Computed values

Formula	Symmetry	System	Theory	Result
rhombohedral GeSi$_5$N$_8$	No. 166	N-site C ($\mathrm{C_{N}}$) (next to 4 Si), 1/16 substitution	MACE-MPA-0 (machine-learned potential)	substitution energy 2.7 eV
HfCo2	Fd-3m	neutral Hf-on-Co antisite, 24-atom cell	GGA-PBEsol	DOS near E$_F$ (about ±0.4 eV) 1.209 states/eV per atom
monoclinic YLaO$_3$	No. 11	-	PBE0	computed E$_g$ 6.2 eV
WC-type TaN (11$\bar{2}$0)	-	7.4-Å-thick slab	GGA-PBE	DOS near E$_F$ (about ±0.2 eV) 0.542 states/eV per atom